DFT results

## cubic Cu (Fm-3m), interstitial C-C pair, 108-atom host supercell, solutes separated by 4.38 Å, no host atom adjacent to both, 6 copper atoms around each carbon
PBEsol on rescaled r2SCAN geometries results
remark: not checked against measurements; may not be converged with the k-mesh
binding energy (positive if they attract): 0.027 eV